First-principles data

Q: What does HSE06 give for Bi2O2Se (space group I4/mmm) (+2% biaxial strain in the (100) plane) (remark: without LO-TO splitting)?
A: The highest phonon wavenumber at q = 0 (without LO–TO splitting) is 430 1/cm.

Task: estimate the PBEsol result for NiZrO3 (space group R-3) (+1.5% biaxial strain in the (10-10) plane) (remark: without LO-TO splitting).
Answer: highest phonon wavenumber at q = 0 (without LO–TO splitting) 631 1/cm

Task: estimate the GFN1-xTB (tight binding) result for TiS2 (space group P42/mnm) (at 6 GPa) (remark: without LO-TO splitting).
Answer: highest phonon wavenumber at q = 0 (without LO–TO splitting) 418 1/cm

Task: estimate the SevenNet-0+D3(BJ) (machine-learned potential) result for Cu2 Ga1 In1 Te4 (space group #82) (at p = 8 GPa) (remark: without LO-TO splitting).
Answer: highest phonon wavenumber at q = 0 (without LO–TO splitting) 237 1/cm

Q: What does HSE06+D3 give for ScBrI2 (space group C2/m) (at 6 GPa) (remark: without LO-TO splitting)?
A: The highest phonon wavenumber at q = 0 (without LO–TO splitting) is 298 1/cm.

Task: estimate the PBEsol result for rhombohedral LaGaO3 (ε_[1-100] = +2.4%, uniaxial) (remark: without LO-TO splitting).
Answer: highest phonon wavenumber at q = 0 (without LO–TO splitting) 686 1/cm

Q: What does HSE06 give for chalcopyrite CuInTe2 (biaxially strained by -1.5% in the (110) plane, cell otherwise fixed) (remark: without LO-TO splitting)?
A: The highest phonon wavenumber at q = 0 (without LO–TO splitting) is 180 1/cm.

Q: What does PBEsol give for Cd2 Hg1 S3 (space group #156) (remark: without LO-TO splitting)?
A: The highest phonon wavenumber at q = 0 (without LO–TO splitting) is 290 1/cm.